Calculated properties

1. polar orthorhombic (Pca21) Hf0.25Zr0.75O2 with Ti on 3.12% of the cation sites, stress-free, one quasi-random Zr24Hf7TiO64 cell, uniform polarization reversal through the tetragonal structure: r2SCAN meta-GGA (remark: not checked against measurements) polarisation switching barrier 44.0 meV per formula unit, energy difference between the reversed and initial states at fixed dopant positions 0.4 meV per formula unit, ferroelectric polarization P_s along c, half of the total reversal 2P_s 50.9 μC/cm²